With GGA-PBEsol, we obtain for monoclinic CdSbP (C2, No. 5) (uniaxial [100] strain of +1.5%) a lowest zone-center optical phonon frequency (negative if imaginary) of 45.81 cm^-1.
With PET-OMat-S (machine-learned potential), we obtain for orthorhombic FePt5 (Cmmm, No. 65) a lowest zone-center optical phonon frequency (negative if imaginary) of 89.44 cm^-1.
With HSE, we obtain for Mg2Cd3Se3Te2 (R3m) (-3.6% uniaxial strain along [0001]) a lowest zone-center optical phonon frequency (negative if imaginary) of 23.35 cm^-1.
Calculations on rhombohedral bismuth sulphide (Bi2S3) (R-3c, No. 167) with GGA-PBEsol yield a lowest zone-center optical phonon frequency (negative if imaginary) of 45.06 cm^-1.